DFT results

| Crystal | Symmetry | Method | Remark | Energy of mixing from NbCoSi and MoCoSi in the Pnma structure [meV/atom] |
|---|---|---|---|---|
| NbMoCo2Si2 | Pmn21 | AM05 | doubtful: it includes the strain energy of another functional's geometry | -4.885 |